Simulation summary

Task: estimate the hybrid DFT (HSE06) result for Cd$_{3}$Se$_{2}$Te (space group P3m1).
Answer: m$_{e}$* 0.10 m₀

Q: What does DFT-PBEsol give for Mg3Cd2HgSe6 (space group P3m1)?
A: The m$_{e}$* is 0.09 m₀.